We ran r2SCAN meta-GGA on V2MoRh (P4/mmm) and found that its mean Bader basin volume (V) is 10.2 Å³, its mean Bader basin volume (Mo) is 16.9 Å³ and its mean Bader basin volume (Rh) is 18.6 Å³.
When Mo1 Nb9 (P2<sub>1</sub>/m) is calculated with r2SCAN meta-GGA, the mean Bader basin volume (Nb) is 17.6 Å³ and the mean Bader basin volume (Mo) is 19.1 Å³.
We ran r²SCAN+rVV10 on Ba2 Rh1 Ru1 Si2 (P-4m2) and found that its mean Bader basin volume (Ba) is 38.7 Å³, its mean Bader basin volume (Ru) is 20.4 Å³, its mean Bader basin volume (Rh) is 20.2 Å³ and its mean Bader basin volume (Si) is 24.5 Å³.
We ran r²SCAN+rVV10 on C<sub>15</sub>H<sub>18</sub>N<sub>2</sub>O (P-1) and found that its mean Bader basin volume (C) is 9.7 Å³, its mean Bader basin volume (H) is 6.5 Å³, its mean Bader basin volume (O) is 14.3 Å³ and its mean Bader basin volume (N) is 14.2 Å³.
We ran r2SCAN meta-GGA on LaNiSb (P63/mmc) and found that its mean Bader basin volume (La) is 22.8 Å³, its mean Bader basin volume (Ni) is 18.5 Å³ and its mean Bader basin volume (Sb) is 30.2 Å³.
We ran r2SCAN meta-GGA on Ca2 Ge3 Pt4 Y1 (P-4m2) and found that its mean Bader basin volume (Ca) is 13.9 Å³, its mean Bader basin volume (Y) is 14.9 Å³, its mean Bader basin volume (Pt) is 26.1 Å³ and its mean Bader basin volume (Ge) is 18.1 Å³.
When Cu1 La2 Ru1 Zn1 (P2<sub>1</sub>/m) is calculated with r2SCAN meta-GGA, the mean Bader basin volume (La) is 24.7 Å³, the mean Bader basin volume (Ru) is 23.9 Å³, the mean Bader basin volume (Cu) is 17.1 Å³ and the mean Bader basin volume (Zn) is 23.1 Å³.
We ran r²SCAN+rVV10 on C7H5IO (P212121) and found that its mean Bader basin volume (C) is 10.4 Å³, its mean Bader basin volume (H) is 6.4 Å³, its mean Bader basin volume (O) is 18.4 Å³ and its mean Bader basin volume (I) is 40.6 Å³.
When La1 Sc6 Zr2 (P-6m2) is calculated with r2SCAN meta-GGA, the mean Bader basin volume (La) is 32.1 Å³, the mean Bader basin volume (Sc) is 21.5 Å³ and the mean Bader basin volume (Zr) is 34.4 Å³.
When As1 O4 P1 (P2<sub>1</sub>/m) is calculated with r²SCAN+rVV10, the mean Bader basin volume (As) is 14.3 Å³, the mean Bader basin volume (P) is 2.8 Å³ and the mean Bader basin volume (O) is 14.6 Å³.
When Ir1 Li3 O4 (C2/m) is calculated with r2SCAN meta-GGA, the mean Bader basin volume (Li) is 2.9 Å³, the mean Bader basin volume (Ir) is 11.4 Å³ and the mean Bader basin volume (O) is 12.9 Å³.
When B1 Mg2 (R3m) is calculated with r2SCAN meta-GGA, the mean Bader basin volume (Mg) is 16.2 Å³ and the mean Bader basin volume (B) is 14.0 Å³.
When BaNiH6 (R-3m) is calculated with r2SCAN meta-GGA, the mean Bader basin volume (Ba) is 26.0 Å³, the mean Bader basin volume (Ni) is 11.7 Å³ and the mean Bader basin volume (H) is 8.3 Å³.
When Co4 Pd1 Rh1 (F-43m) is calculated with r2SCAN meta-GGA, the mean Bader basin volume (Co) is 10.4 Å³, the mean Bader basin volume (Rh) is 15.9 Å³ and the mean Bader basin volume (Pd) is 15.6 Å³.
We ran r2SCAN meta-GGA on Ge2 Mg4 Pd1 Rh1 (P-6m2) and found that its mean Bader basin volume (Mg) is 6.7 Å³, its mean Bader basin volume (Rh) is 34.2 Å³, its mean Bader basin volume (Pd) is 31.5 Å³ and its mean Bader basin volume (Ge) is 23.9 Å³.
We ran r2SCAN meta-GGA on Ag7 Nb1 S6 (Pc) and found that its mean Bader basin volume (Ag) is 19.9 Å³, its mean Bader basin volume (Nb) is 13.0 Å³ and its mean Bader basin volume (S) is 24.2 Å³.